DFT results

amorphous InGaZnO4 (cooled at 3 K/ps), O atom (bonded to 2 In, 1 Ga and 1 Zn; 3.22 Å from the defect) at interstitial H (charge -1; as a hydroxyl; nearest metals Ga at 2.4 Å, In at 2.5 Å, In at 2.8 Å, In at 3.2 Å and Zn at 3.3 Å) by r2SCAN meta-GGA (remark: such values missed their lab check; a learned potential made the glass; it may ionize in a larger cell; metals trap two of the electrons, and in HSE06 such forms are almost never as stable as charge +1; includes a lasting rearrangement of the glass; the sign means little, as η is near 1) -> ¹⁷O NMR quadrupolar coupling parameter C_Q 1.97 MHz, electric-field-gradient (EFG) asymmetry η 0.93